Q: What does GGA-PBEsol give for MgCd2Zn2O5 (magnesium cadmium zinc oxide) [I-4m2, tetragonal] (+1.6% (001) biaxial strain)?
A: The calculated bandgap is 0.40 eV.

Q: What does r2SCAN meta-GGA give for SnGaBO4 [Pnma, orthorhombic]?
A: The formation energy per atom is -2.12 eV/atom.

Task: estimate the r2SCAN meta-GGA result for aluminum sulfide [I4_1md, tetragonal] (lattice parameters set to Al2Se3 values).
Answer: electron effective mass 0.37 m₀

Task: estimate the r²SCAN+SOC result for CaZrN2 (calcium zirconium nitride) [R-3m, rhombohedral].
Answer: calculated min. direct gap 1.451 eV